Calculated properties

formula  case  method  remark  result
a-InGaZnO (In:Ga:Zn = 4:1:1)  O atom (bonded to 2 In, 1 Ga and 1 Zn; 3.74 Å from the defect) at interstitial H (charge -1; as H on metal; nearest metals In at 1.9 Å, Zn at 2.0 Å, In at 2.0 Å, Ga at 3.2 Å and In at 3.5 Å)  r2SCAN  such values missed their lab check; a learned potential made the glass; usually not the lowest form at this charge  NQCC C_Q for ¹⁷O 2.57 MHz; η_Q 0.76
the reaction CH2CC* → CHCC* + H* on Si-terminated NbSi2(10-12)  -  harmonic transition-state theory on optB88-vdW//rev-vdW-DF2  the same calculation in rev-vdW-DF2 missed its lab check on barriers; the surface itself rearranges  base-10 logarithm of the per-site reverse rate constant in s⁻¹ at 300 °C and unit coverages 3.0
free-standing MoSi2N4 monolayer with Mo at the Si site  -  r2SCAN+rVV10  such values missed their lab check  trap level E_t − E_v (+/0) -0.05 eV; trap depth E_c − E_t (+/0) 1.96 eV; ε(+1/0) − E_vac -5.53 eV; trap level E_t − E_v (0/-) 1.98 eV; trap depth E_c − E_t (0/-) -0.08 eV; ε(0/-1) − E_vac -3.49 eV
bare molybdenum(110)  reaction SiMe3(NMe2) → C5H14NSi* + H* (by C-H scission; SiMe3(NMe2) = (dimethylamino)trimethylsilane), 1.12 nm² cell  RPBE//r2SCAN+rVV10  not checked against measurements  ΔE, separated reactants → adsorbed products, annealed surface -0.16 eV